Relaxed structures from a DFT study of Li on Al's site next to Zn on Al's site in AlN (P63mc)

They can include metastable forms, forms that only their symmetry keeps from distorting, and reference structures, such as a clean host or a free molecule. Many lattices were held, and may come from another functional. Learned potentials proposed many of the starting structures, and made any amorphous part.

A supercell with the defect (78 Al, 1 Li, 80 N and 1 Zn atoms, net moment 3 μB), relaxed in HSE06:
160
Lattice="-12.4285 0 0 6.2142 -5.3817 9.9579 -1.5536 13.4542 0" pbc="T T T"
Al -12.495 1.827 0.034
Al -9.261 1.835 0.032
Al -3.123 1.802 0.001
Al -10.875 4.483 0.003
Al -7.757 4.496 0.003
Al -4.666 4.483 0
Al -1.565 4.49 0
Al -12.43 7.156 0.003
Al -9.316 7.16 0.004
Al -6.215 7.176 0.002
Al -3.119 7.158 0.001
Al -10.88 9.792 0.032
Al -1.57 9.797 0.029
Al -7.768 9.861 0.003
Al -4.663 9.863 0.002
Al -9.267 12.591 0.035
Al -6.219 12.56 0.004
Al -3.17 12.577 0.031
N -10.874 -0.895 1.919
N -7.766 -0.892 1.91
N -4.668 -0.896 1.903
N -1.57 -0.887 1.919
N -9.315 1.797 1.907
N -6.218 1.792 1.896
N -3.113 1.795 1.901
N -0.008 1.797 1.91
N -10.875 4.48 1.898
N -7.768 4.486 1.901
N -4.663 4.481 1.899
N -1.554 4.481 1.899
N -9.319 7.172 1.901
N -6.215 7.174 1.903
N -3.109 7.167 1.902
N 0.002 7.168 1.901
N -1.553 9.845 1.919
N -10.877 9.858 1.908
N -7.771 9.867 1.9
N -4.662 9.867 1.903
Al -10.876 0.881 2.476
Al -7.767 0.9 2.507
Al -4.664 0.898 2.493
Al -1.561 0.901 2.504
Al -9.322 3.592 2.499
Al -6.216 3.586 2.49
Al -3.108 3.587 2.49
Al 0.001 3.591 2.499
Al -10.873 6.274 2.493
Al -7.767 6.277 2.503
Al -4.662 6.274 2.489
Al -1.552 6.274 2.49
Al -9.32 8.965 2.495
Al -6.216 8.97 2.487
Al -3.112 8.963 2.492
Al 0 8.959 2.505
Al -10.893 11.667 2.476
Al -7.769 11.659 2.498
Al -4.668 11.66 2.495
Al -1.544 11.664 2.46
N -9.319 -1.795 4.385
N -6.215 -1.789 4.392
N -3.11 -1.788 4.39
N -0.005 -1.797 4.38
N -7.768 0.899 4.398
N -4.661 0.897 4.391
N -1.554 0.901 4.397
N 1.552 0.903 4.385
N -9.325 3.588 4.388
N -6.212 3.582 4.381
N -3.103 3.584 4.388
N 0.001 3.59 4.395
N -7.765 6.279 4.402
N -4.654 6.272 4.386
N -1.548 6.274 4.386
N 1.554 6.274 4.386
N -9.322 8.972 4.384
N -6.215 8.979 4.385
N -3.107 8.967 4.389
N 0.003 8.965 4.399
Al -7.773 -0.897 4.979
Al -4.662 -0.895 4.981
Al -1.549 -0.897 4.972
Al 1.551 -0.897 4.958
Al -9.327 1.795 4.984
Al -6.214 1.794 4.987
Al -3.108 1.793 4.981
Al 0.003 1.796 4.979
Al -7.767 4.476 4.996
Al -4.662 4.474 4.966
Al -1.552 4.483 4.981
Al 1.556 4.486 4.987
Al -9.326 7.178 4.996
Al -6.205 7.18 4.977
Al -3.098 7.174 4.966
Al 0.005 7.17 4.984
Al -7.775 9.869 4.968
Al -4.655 9.873 4.966
Al -1.552 9.868 4.972
Al 1.555 9.869 4.982
N -6.222 -3.579 6.868
N -3.085 -3.562 6.865
N 0.001 -3.586 6.876
N 3.098 -3.57 6.881
N -7.77 -0.896 6.88
N -4.658 -0.901 6.882
N -1.548 -0.89 6.874
N 1.547 -0.896 6.868
N -6.203 1.774 6.884
N -3.106 1.789 6.881
N 0 1.796 6.88
N 3.096 1.776 6.881
N -7.764 4.373 6.865
N -4.657 4.47 6.866
N -1.555 4.481 6.883
N 1.553 4.483 6.886
N -6.103 7.24 6.856
N -3.078 7.178 6.864
N -0.01 7.173 6.881
N 3.018 7.232 6.865
Zn -7.743 6.289 7.433
Al -4.638 6.276 7.382
Al -6.201 8.991 7.383
Al -6.218 -1.79 7.461
Al -3.097 -1.782 7.461
Al 0.001 -1.793 7.459
Al 3.099 -1.785 7.462
Al -7.771 0.898 7.464
Al -4.656 0.89 7.47
Al -1.549 0.899 7.463
Al 1.547 0.891 7.465
Al -6.216 3.572 7.467
Al -3.106 3.581 7.463
Al 0.002 3.587 7.47
Al 3.107 3.575 7.47
Al -1.547 6.275 7.464
Al 1.551 6.283 7.47
Al -3.102 8.97 7.453
Al 0.002 8.968 7.459
Al 3.095 8.976 7.466
N -4.66 -4.241 9.293
N -4.459 6.159 9.293
N -1.551 -4.482 9.364
N 1.548 -4.485 9.366
N 4.645 -4.476 9.376
N -6.221 -1.783 9.365
N -3.098 -1.777 9.366
N -0.002 -1.794 9.365
N 3.101 -1.79 9.367
N -4.658 0.89 9.372
N -1.55 0.898 9.365
N 1.544 0.889 9.368
N 4.656 0.894 9.368
N -6.216 3.568 9.376
N -3.103 3.573 9.368
N -0.004 3.586 9.372
N 3.088 3.56 9.374
N -1.551 6.274 9.369
N 1.526 6.275 9.374
N 4.516 6.192 9.463
Li -6.256 7.158 9.858
Al 0.008 -3.581 9.956

A supercell with the defect (78 Al, 1 Li, 80 N and 1 Zn atoms, net moment 1 μB), relaxed in HSE06:
160
Lattice="-12.4285 0 0 6.2142 -5.3817 9.9579 -1.5536 13.4542 0" pbc="T T T"
Al -12.495 1.827 0.034
Al -9.261 1.836 0.033
Al -3.123 1.802 0
Al -10.875 4.483 0.003
Al -7.757 4.496 0.003
Al -4.666 4.483 0
Al -1.566 4.49 0
Al -12.43 7.156 0.003
Al -9.317 7.16 0.005
Al -6.215 7.176 0.002
Al -3.12 7.157 0.001
Al -10.881 9.792 0.032
Al -1.573 9.794 0.029
Al -7.769 9.861 0.003
Al -4.664 9.862 0.001
Al -9.268 12.591 0.036
Al -6.221 12.561 0.005
Al -3.172 12.576 0.031
N -10.875 -0.896 1.918
N -7.766 -0.893 1.91
N -4.668 -0.897 1.902
N -1.569 -0.888 1.919
N -9.316 1.797 1.907
N -6.218 1.791 1.896
N -3.113 1.794 1.901
N -0.007 1.796 1.909
N -10.875 4.48 1.898
N -7.768 4.485 1.901
N -4.663 4.48 1.898
N -1.554 4.48 1.899
N -9.32 7.171 1.901
N -6.216 7.173 1.904
N -3.109 7.166 1.902
N 0.001 7.168 1.901
N -1.554 9.846 1.918
N -10.878 9.858 1.908
N -7.772 9.867 1.9
N -4.663 9.866 1.903
Al -10.876 0.876 2.477
Al -7.767 0.9 2.507
Al -4.665 0.898 2.493
Al -1.56 0.9 2.504
Al -9.322 3.592 2.5
Al -6.217 3.586 2.49
Al -3.108 3.587 2.49
Al 0.001 3.591 2.5
Al -10.874 6.274 2.493
Al -7.767 6.278 2.504
Al -4.662 6.273 2.489
Al -1.553 6.274 2.489
Al -9.321 8.966 2.496
Al -6.216 8.97 2.487
Al -3.112 8.963 2.492
Al -0.001 8.96 2.505
Al -10.896 11.669 2.477
Al -7.77 11.659 2.498
Al -4.668 11.66 2.495
Al -1.541 11.666 2.461
N -9.318 -1.795 4.387
N -6.216 -1.788 4.392
N -3.11 -1.788 4.39
N -0.006 -1.797 4.381
N -7.769 0.9 4.399
N -4.661 0.898 4.391
N -1.554 0.902 4.397
N 1.552 0.904 4.387
N -9.325 3.588 4.389
N -6.213 3.582 4.382
N -3.103 3.585 4.388
N 0.001 3.591 4.395
N -7.764 6.279 4.403
N -4.654 6.272 4.386
N -1.548 6.275 4.386
N 1.554 6.275 4.386
N -9.323 8.972 4.385
N -6.215 8.979 4.386
N -3.107 8.968 4.388
N 0.002 8.965 4.399
Al -7.774 -0.897 4.98
Al -4.662 -0.895 4.981
Al -1.55 -0.897 4.972
Al 1.55 -0.897 4.958
Al -9.327 1.795 4.984
Al -6.214 1.794 4.987
Al -3.108 1.793 4.981
Al 0.003 1.796 4.98
Al -7.767 4.476 4.996
Al -4.662 4.474 4.965
Al -1.553 4.483 4.98
Al 1.556 4.486 4.987
Al -9.326 7.178 4.995
Al -6.204 7.181 4.976
Al -3.098 7.174 4.965
Al 0.005 7.171 4.984
Al -7.776 9.87 4.967
Al -4.655 9.873 4.965
Al -1.552 9.869 4.973
Al 1.555 9.869 4.982
N -6.222 -3.58 6.867
N -3.085 -3.562 6.863
N 0.001 -3.587 6.876
N 3.098 -3.571 6.881
N -7.771 -0.897 6.88
N -4.659 -0.902 6.882
N -1.549 -0.891 6.875
N 1.547 -0.897 6.869
N -6.204 1.774 6.884
N -3.107 1.789 6.881
N -0.001 1.796 6.88
N 3.095 1.776 6.881
N -7.765 4.371 6.865
N -4.658 4.469 6.865
N -1.555 4.48 6.882
N 1.552 4.482 6.886
N -6.101 7.241 6.855
N -3.078 7.178 6.863
N -0.011 7.173 6.881
N 3.016 7.232 6.865
Zn -7.743 6.289 7.43
Al -4.637 6.275 7.382
Al -6.201 8.993 7.381
Al -6.218 -1.791 7.46
Al -3.098 -1.782 7.46
Al 0.001 -1.793 7.458
Al 3.099 -1.786 7.462
Al -7.771 0.898 7.464
Al -4.657 0.89 7.47
Al -1.55 0.899 7.464
Al 1.547 0.89 7.464
Al -6.216 3.572 7.467
Al -3.107 3.581 7.463
Al 0.002 3.587 7.47
Al 3.106 3.575 7.47
Al -1.547 6.275 7.463
Al 1.549 6.282 7.469
Al -3.102 8.97 7.452
Al 0.001 8.968 7.459
Al 3.095 8.976 7.466
N -4.66 -4.236 9.29
N -4.456 6.157 9.291
N -1.552 -4.482 9.364
N 1.548 -4.485 9.367
N 4.646 -4.477 9.376
N -6.221 -1.783 9.365
N -3.099 -1.778 9.365
N -0.003 -1.794 9.365
N 3.101 -1.79 9.368
N -4.658 0.891 9.372
N -1.551 0.899 9.366
N 1.543 0.888 9.369
N 4.656 0.894 9.369
N -6.216 3.569 9.376
N -3.103 3.573 9.368
N -0.006 3.586 9.373
N 3.086 3.558 9.374
N -1.553 6.274 9.368
N 1.523 6.274 9.374
N 4.509 6.188 9.46
Li -6.264 7.155 9.864
Al 0.007 -3.581 9.956
